Calculated properties

compound & case & functional & remark & E_B(Zn 2p3/2) (adsorbate-free surface E_vac = 0, calibrated to one experimental line) [eV] \\
\hline
hydroxyl-terminated wurtzite ZnO(0001) with bridging OH at a surface density of 5.6 nm⁻² & surface Zn atom (bonded to 5 O; 1.1 Å below the adsorbate-free surface's top heavy atom; one of 2 alike) beside intact adsorbed MeOH, at a coverage of 0.92/nm² & r²SCAN ΔSCF on r²SCAN+rVV10 geometries & the slab has an unscreened polarization field; the slab's own field lowers the top's lines by roughly 0.2 eV against the substrate's; its calibration, in a metal, may not carry over; a bond of the surface opens & 1024.31 \\
amorphous InGaZnO4 with 6.9 OH per nm² & surface Zn atom (bonded to 4 O; 2.6 Å below the adsorbate-free surface's top heavy atom; one of 2 alike) beside reacted SiMe3Cl (split into C3H9Si (on O) and Cl (on In)), coverage 0.86 per nm² & r²SCAN ΔSCF on r²SCAN+rVV10 geometries & its lab check passed, but had no case like this; one small patch, and a learned potential made the glass; the surface is metastable, as it has a lower form; its calibration, in a metal, may not carry over; other products may be lower & 1026.12 \\